First-principles data

gas-phase reaction CoCl2(NH3) → CoCl2 + NH3
functional: PBE0-D3(BJ)
Co-N bond length to the leaving ligand in the reactant: 2.070 Å
total Mayer-Wiberg bond order to the leaving ligand: 0.31
compliance-based force constant of the bond that breaks: 116 N/m
Q_Bader(L), L = leaving ligand, reactant geometry: 0.14 e
De (frozen fragment geometries): 133 kJ mol⁻¹

hexagonal wurtzite GaN containing scandium on 25% of cation sites, arranged as whole columns along [0001], Ga36Sc12N48 periodic cell, no epitaxial constraint, relaxed lattice
functional: r2SCAN meta-GGA
remark: not checked against measurements
stiffened longitudinal acoustic velocity along c: 7.51 km/s

methylated a-SiO2 (SiOCH model) with 2.8 Si-CH3 and 1.4 OH per nm², RuO4 adsorbed on a full inhibitor layer of acetic acid (bound by AcOH + OH* → C2H3O2* + H2O; 0.7 per nm²), surface cell area 1.45 nm²
functional: transition-state theory on r2SCAN+rVV10
remark: not checked against measurements; one patch of a glass that a learned potential made; the slab may have a lower form; with estimated vibrations
kB T² d ln k_des/dT for molecular desorption at 250 °C: 0.50 eV
log10 of the desorption prefactor of the molecularly adsorbed species in s⁻¹ at 250 °C: 15.4
log10 of the rate coefficient for molecular desorption in s⁻¹ at 150 °C: 9.5
log10 of the rate coefficient for molecular desorption in s⁻¹ at 250 °C: 10.6
log10 of the rate coefficient for molecular desorption in s⁻¹ at 350 °C: 11.4

gas-phase reaction Al(C2H5)2Br → Al(C2H5)(CH2)Br + CH3
functional: a collision-limit estimate on PBE0-D3(BJ) with Lindemann falloff
remark: not checked against measurements
log₁₀ kub (s⁻¹), upper bound at T = 300 °C and p(N2) = 100 Pa: -11.8

the gas-phase reaction AlH2(Me-amd) → AlH2 + Me-amd, Me-amd: N,N'-dimethylacetamidinate
functional: a collision-limit estimate on ωB97M(2)//PBE0-D3(BJ) with Lindemann falloff
remark: not checked against measurements
log₁₀ kub (s⁻¹), upper bound at T = 300 °C and p(N2) = 100 Pa: -27.2

Hf4Al3 (P6/mmm), crystal structure from r2SCAN
functional: r2SCAN + Boltzmann transport with a constant mean free path
remark: not checked against measurements
three-axis-averaged transverse orbital Δρ/ρ(0) at Bℓ = 100 T nm (ℓ the mean free path): 2.3 %
three-axis-averaged transverse orbital Δρ/ρ(0) at Bℓ = 1000 T nm (ℓ the mean free path): 50 %
longitudinal orbital magnetoresistance Δρ/ρ at Bℓ = 100 T nm, averaged over three axes: 0.61 %
longitudinal orbital magnetoresistance Δρ/ρ at Bℓ = 1000 T nm, averaged over three axes: 19 %

bare Mo(110) versus amorphous SiO2 with 4.1 OH per nm², initial uptake of tricarbonyl(trimethylenemethane)ruthenium after the inhibitor ethanol (100 Pa; a full layer wherever it stays), precursor at 10 Pa
functional: transition-state theory on optB88-vdW//r2SCAN+rVV10 (no better than guessing on published processes)
remark: r2SCAN+rVV10 missed its lab check on sticking probabilities; first steps on ideal surfaces, not a film's selectivity; one patch of a glass that a learned potential made; the limits are for a further step that takes 1 s or no time; the reference surface relaxed to a lower form; the slab has a lower form; this approach missed its lab check on selectivity; uptake on Mo(110) is rough
lower limit of log_10[R_uptake(Mo(110))/R_uptake(SiO2)] at 250 °C: -4.6
lower limit of log_10[R_uptake(Mo(110))/R_uptake(SiO2)] at 350 °C: -4.0
upper limit of log10 of the uptake rate on Mo(110) over that on SiO2 at 250 °C: -2.3
upper limit of log10 of the uptake rate on Mo(110) over that on SiO2 at 350 °C: -0.1

T-phase (P42/nmc) HfO2 (100) film with 8 layers of metal ions and vacuum on both sides, orientation given for a 3.6 × 3.6 × 5.2 Å bulk cell, each surface carrying 3 adsorbed NH3 per 37 Å²
functional: r2SCAN+rVV10
remark: not checked against measurements; rough, as the bare film leaves this phase
[E(slab + n NH3) − E(bare slab) − n E(NH3)]/n: -0.986 eV

polar Pca2₁ phase of ZrO2 with 6.25 cat.% Si and 6.25 cat.% Ce, unstressed, disorder represented by a single Zr28Si2Ce2O64 quasirandom cell
functional: r2SCAN+rVV10
remark: not checked against measurements
average high-frequency dielectric constant ε∞: 5.10

reaction RuCp2* → Ru(cyclo[CCHCHCHCH])(Cp)* + H* on Ru(0001) precovered with 3.8 NH per nm², supercell area of 1.59 nm²
functional: harmonic transition-state theory on optB88-vdW//rev-vdW-DF2
remark: the same calculation in rev-vdW-DF2 missed its lab check on clean surfaces' barriers; may be too fast, as any rise to the separated fragments isn't counted
log₁₀ of the forward rate constant kf (s⁻¹) at 200 °C: 9.2
log₁₀ of the forward rate constant kf (s⁻¹) at 300 °C: 9.9
log₁₀ of the forward rate constant kf (s⁻¹) at 400 °C: 10.3

gas-phase reaction ZrCl3(NHiPr) → ZrCl3(NH2) + propene
functional: r2SCAN-D4//PBE0-D3(BJ)
remark: not checked against measurements
enthalpy of reaction at 298 K: 80.9 kJ mol⁻¹

C2H4* → 2 CH2* on Mo(110)
functional: RPBE//rev-vdW-DF2
forward barrier Ea,fwd, referenced to the adsorbed reactant: 0.93 eV
transition-state energy referenced to the vapour-phase reactant: -0.02 eV

Ca adatom on free-standing graphene with a divacancy having 4 edge C atoms substituted by O
functional: HSE06+rVV10 on r2SCAN+rVV10 geometries
remark: not checked against measurements
penetration barrier through the sheet from the landing site: 1.81 eV

a regular Hf-O bond near the interface of orthorhombic Hf0.5Zr0.5O2(100) on amorphous SiO2, 0.2 Å into the orthorhombic Hf0.5Zr0.5O2 from interface 1, total charge 0, reaction: among the atoms of Hf-O + H2O, a step that breaks Hf-O, O-Si and O-H and forms O-H
functional: r2SCAN meta-GGA
remark: one path at one site in one model; a more direct path may be much lower; not checked against measurements
ETS relative to neutral site + H2O(g): -0.07 eV

oxygen vacancy in amorphous In–Ga–Zn–O (In:Ga:Zn = 1:3:2), 168-atom cell, configuration 6, Fermi energy at the conduction band edge, ½O2 reference
functional: HSE06 hybrid DFT
remark: a learned potential made the glass; not checked against measurements
ΔEf(min) + ΔEm(long-range) for charge state +2: 4.41 eV

O-site F dopant in a-InGaZnO4, threefold O site in the pristine host, with Ga at 1.89 Å, Zn at 2.02 Å and In at 2.18 Å
functional: HSE06 (relaxed in HSE06)
remark: a learned potential made the glass; not checked against measurements; one site in one model
E_CBM - E(+1/-1): -1.25 eV

zinc-blende Si0.5Ge0.5 (F-43m), V_Si defect, an ordered alloy, charge -2, spin 1, about C3v symmetry, nucleus: Si with 4 Ge at 2.40 to 2.41 Å, 2.41 Å from the atom with the most spin, mean of 3 alike
functional: PBEsol on HSE06 geometries
remark: the ground state is unsure
net unpaired spin inside the atomic Voronoi polyhedron: 0.030 electrons

θ-TaN(0001) with a full layer of NH in the next N sites and adsorbed H2S, molecularly adsorbed at 1.12 per nm²
functional: r2SCAN+rVV10
remark: an idealized termination
adsorbate net charge from Bader analysis: -0.02 e
adsorbate-induced work-function shift, Δφ: 0.46 eV

an O vacancy with added F near the interface of amorphous HfO2 on amorphous InGa3Zn2O8, 2.0 Å into the amorphous HfO2 from interface 1
functional: HISS
remark: one site in one model; includes a wider rearrangement of the stack; a lower structure may be missing; not checked against measurements
E_bind of F (isolated-atom reference, positive = stable against loss of the atom), EF at the amorphous InGa3Zn2O8 VBM: 0.77 eV
binding energy Eb referenced to an isolated F atom, positive for a bound state, for the Fermi level at the middle of the amorphous InGa3Zn2O8 band gap: 2.67 eV
detachment energy of fluorine as a free atom when the Fermi level lies at the conduction band edge of amorphous InGa3Zn2O8: 4.58 eV

3-layer WSe2 slab with the stacking sequence AbA BcB CbC, registry given bottom first, anions in caps
functional: optB86b-vdW
remark: not checked against measurements
distance between neighboring atomic planes at the interface of layers 1 and 2 from the bottom: 3.197 Å
distance between neighboring atomic planes at the interface of layers 2 and 3 from the bottom: 3.186 Å

ClF3 adsorbed on amorphous Si3N4 with 4.3 NH2 and 4.3 NH per nm², molecularly adsorbed at 0.86 per nm²
functional: r2SCAN+rVV10
remark: not checked against measurements; one small patch, and a learned potential made the glass; the surface is metastable, as it has a lower form; at best metastable, as a reacted form is lower in r2SCAN+rVV10
adsorption energy (negative if bound): -1.53 eV

Mo3Al (Pm-3n), aluminum atoms randomly occupying molybdenum lattice sites, Mo-site fraction 8%, overall site fraction 6.2/100
functional: DFT (PBEsol)
electronic density of states at the Fermi energy, N(EF): 0.48 states/(eV atom)

ZnO (P63mc) with I on 6.25% of the O sites (2.6×10²¹ cm⁻³), periodic array of neutral dopants, at the undoped r2SCAN lattice, no spin-orbit coupling
functional: TASK on r2SCAN geometries
remark: the same calculation in HSE06 missed its lab check
optical effective mass along the c axis (undoped host, rigid bands, same electron concentration): 0.545 m_e
m_opt,⊥c (undoped host, RBA, matched electron concentration): 0.567 m_e

nitrogen incorporated in place of oxygen in an amorphous oxide of In, Ga and Zn in the atomic ratio 1:2:1, at the oxygen site whose three bonds to gallium measured 1.88, 1.93 and 1.98 Å before defect formation
functional: HSE06 hybrid DFT
remark: a learned potential made the glass; not checked against measurements, and a related check on crystals missed; one site in one model; includes a lasting rearrangement of the glass
ΔE_rxn of O vacancy filling (½N2 reference, charge 0 → -1, EF = EC, negative when favored): -0.49 eV
ΔE_rxn of O vacancy filling (½N2 reference, charge +2 → -1, EF = EC, negative when favored): 0.02 eV